Calculated properties

## tetragonal Pd2ZnAl (P4/mmm, tetragonal)
r²SCAN results
magnetic moment per atom: 0.0 μ_B/atom

## TiMn2Pt3Sn3 (Imm2)
r2SCAN+rVV10 results
E_f: -0.7 eV per atom

## orthorhombic FeThS3 (Cmcm, orthorhombic)
r²SCAN results
E_f: -1.6 eV per atom

## tetragonal CuAc2O4 (I4/mmm, tetragonal)
r²SCAN results
computed electronic band gap: 0.1 eV

## orthorhombic LiTlPo (Pnma, orthorhombic)
r2SCAN+rVV10 results
volumetric mass density: 8.13 g/cm³
cohesive energy (E_coh): 2.75 eV per atom

## gamma-CsPbI3 (Pnma)
HSE results
computed electronic band gap: 2.3 eV

## FePO4 (Cc)
GGA-PBE results
volumetric mass density: 2.34 g/cm³
cohesive energy (E_coh): 5.31 eV per atom
observed: FePO4 (phase not stated): density 3.04 g/cm³

## tetragonal CuGaSiSe4 (I-4, tetragonal)
r2SCAN+rVV10 results
shear modulus: 28 GPa
E: 70 GPa